Computed values

Formula, Case, Method, Remark, Result
V_O near the GeO2/Ge(001) interface, "1.9 Å into the amorphous GeO2 from interface 1, total charge +1, reaction: Ge-H-Ge → Ge-Ge + H on a nearby anion", HSE06 + transition-state theory with a kT/h prefactor, one path at one site in one model; not checked against measurements, "log10(k_forward [s⁻¹]), ZPE included, at 125 °C -6.3; log10(k_forward [s⁻¹]), ZPE included, at 400 °C 1.8"
Ge dangling-bond centre with two Ge and one Si neighbours near the interface of SiO2 and relaxed Si0.25Ge0.75(001), "0.5 Å into the Si0.25Ge0.75 from interface 2, total charge 0, reaction: Ge• + H2O → Ge-OH + H", r²SCAN + transition-state theory with a kT/h prefactor, "one path at one site in one model; the released atom ends up bonded, not free; an end point may not be fully relaxed; more than one step, with one saddle converged; not checked against measurements", "log10(k_forward [s⁻¹]), ZPE included, at 125 °C -7.4; log10(k_forward [s⁻¹]), ZPE included, at 400 °C 1.1"
"threefold-coordinated Ga atom with one dangling bond and three N neighbours, near the interface between SiO2 and the polar faces of GaN", "0.7 Å into the GaN from interface 1, the Ga face, (0001), of GaN against SiO2, total charge 0, reaction: among the atoms of Ga-H + HCl, a step that breaks Ga-H and O-H and forms Ga-Cl and H-H", HSE06 + transition-state theory with a kT/h prefactor, one path at one site in one model; a more direct path may be much lower; not checked against measurements, "log10(k_forward [s⁻¹]), ZPE included, at 125 °C 8.5; log10(k_forward [s⁻¹]), ZPE included, at 400 °C 10.5; log10(k_rev/s⁻¹) with zero-point energy correction at 125 °C 6.6; log10(k_rev/s⁻¹) with zero-point energy correction at 400 °C 9.4"
missing O atom near the interface of Al-doped HfO2/SiO2 on an Si(001) substrate, "0.8 Å into the amorphous SiO2 from interface 2, the first interface of SiO2 with HfO2, total charge +1, reaction: among the atoms of Si-H-Si, a step that breaks Si-H, O-Si and Hf-O and forms Si-Si, O-Hf, O-Hf, O-H, O-Hf and O-Al", HSE06 + transition-state theory with a kT/h prefactor, one path at one site in one model; a more direct path may be much lower; an end point may not be fully relaxed; may include a change elsewhere in the stack; the start differs between HSE06 and r2SCAN; not checked against measurements, "log10(k_forward [s⁻¹]), ZPE included, at 125 °C -22.2; log10(k_forward [s⁻¹]), ZPE included, at 400 °C -7.7"
regular Si-O bond near the SiO2/Si(001) interface, "0.5 Å into the Si from interface 1, total charge 0, reaction: Si-O + H2 → Si-H + H-O", HSE06 + transition-state theory with a kT/h prefactor, one path at one site in one model; not checked against measurements, "log10(k_forward [s⁻¹]), ZPE included, at 125 °C -13.2; log10(k_forward [s⁻¹]), ZPE included, at 400 °C -2.3; log10(k_rev/s⁻¹) with zero-point energy correction at 125 °C 0.9; log10(k_rev/s⁻¹) with zero-point energy correction at 400 °C 6.1"
V_O near the HfO2/GaAs(001) interface (Ga-terminated GaAs), "0.1 Å into the GaAs from interface 1, the upper cation-terminated (001) face of GaAs against HfO2, total charge 0, reaction: the O vacancy + H2 → 2 H on its cations", r²SCAN+rVV10 + transition-state theory with a kT/h prefactor, one path at one site in one model; not checked against measurements, "log10(k_forward [s⁻¹]), ZPE included, at 125 °C -4.8; log10(k_forward [s⁻¹]), ZPE included, at 400 °C 2.7"
a regular Si-O bond near the interface of SiO2 on Si0.5Ge0.5(001) strained to Si, "0.6 Å into the Si0.5Ge0.5 from interface 1, total charge 0, reaction: Si-O + H2O → Si-OH + H-O", HISS + transition-state theory with a kT/h prefactor, one path at one site in one model; not checked against measurements, "log10(k_forward [s⁻¹]), ZPE included, at 125 °C -7.0; log10(k_forward [s⁻¹]), ZPE included, at 400 °C 1.3; log10(k_rev/s⁻¹) with zero-point energy correction at 125 °C 6.3; log10(k_rev/s⁻¹) with zero-point energy correction at 400 °C 9.2"
a Ge dangling bond (backed by two Ge and one O) near the interface of Al2O3 on Ge(001), "0.3 Å into the Ge from interface 2, the lower (001) face of Ge against Al2O3, total charge 0, reaction: Ge-H → H in one of that atom's back bonds", RPBE + transition-state theory with a kT/h prefactor, one path at one site in one model; not checked against measurements, "log10(k_forward [s⁻¹]), ZPE included, at 125 °C 4.5; log10(k_forward [s⁻¹]), ZPE included, at 400 °C 8.2"
missing O atom near the interface of an Al2O3 film on Al0.25Ga0.75N(0001), "1.7 Å into the amorphous Al2O3 from interface 2, the N face, (000-1), of Al0.25Ga0.75N against Al2O3, total charge +1, reaction: H in the O vacancy → the vacancy + H on a nearby anion", HSE06 + transition-state theory with a kT/h prefactor, one path at one site in one model; a higher saddle may be missing; not checked against measurements, "log10(k_forward [s⁻¹]), ZPE included, at 125 °C -27.8; log10(k_forward [s⁻¹]), ZPE included, at 400 °C -11.0"
"threefold-coordinated Ga atom with one dangling bond and three N neighbours, near the interface between SiO2 and the polar faces of Al0.25Ga0.75N", "0.6 Å into the Al0.25Ga0.75N from interface 1, the metal face, (0001), of Al0.25Ga0.75N against SiO2, total charge 0, reaction: among the atoms of Ga-H + H2O, a step that breaks Ga-H, Ga-O and O-H and forms Al-O, Ga-O and H-H", HSE06 + transition-state theory with a kT/h prefactor, one path at one site in one model; a more direct path may be much lower; may include a change elsewhere in the stack; not checked against measurements, "log10(k_forward [s⁻¹]), ZPE included, at 125 °C -2.0; log10(k_forward [s⁻¹]), ZPE included, at 400 °C 4.3; log10(k_rev/s⁻¹) with zero-point energy correction at 125 °C 9.9; log10(k_rev/s⁻¹) with zero-point energy correction at 400 °C 11.4"